Computed values

crystal, symmetry, system, functional, remark, WF shift vs. the pristine surface [eV]
cubic copper (Cu), Fm-3m, "atomic H_ads on the (100) face, unreconstructed vicinal (9 -1 1) face with terraces 11.4 Å across, ledges along [011] decorated with one H per 7.6 Å, each binding to 2 edge-row Cu and 2 terrace Cu", DFT-PBEsol, converged only to about 0.04 eV, -0.01
hexagonal ruthenium (Ru), P6_3/mmc, "solute element In at the (0001)-oriented free surface, (01-19) vicinal slab, no reconstruction, alternating A/B steps, avg. terrace width 10.5 Å, step type: B (close-packed, triangular microfacet), coverage: 1 In per 8.1 Å of step, adatom site: terrace hcp", DFT-PBEsol, converged only to about 0.04 eV, -0.17